Simulation summary

P_Ti at the (113) twin boundary in C54 TiSi2, substituting on the most compressed Ti site, one solute atom per 0.72 nm², with a the shortest axis and c the longest by r²SCAN (remark: not checked against measurements; the solute relaxes over 1 Å off that site) → segregation energy E_seg (zero: solute substituting in bulk TiSi2, negative: bound) -1.14 eV